{"compound": "amorphous InGaZnO4 cooled from the melt at 3 K/ps", "system": "O atom (bonded to 1 In and 2 Ga at 1.87 to 2.15 Å), no defects, quench #3", "method": "r²SCAN", "remark": "such values missed their lab check; a learned potential made the glass", "nuclear quadrupole coupling constant C_Q of ¹⁷O [MHz]": 5.03, "electric-field-gradient (EFG) asymmetry η": 0.02}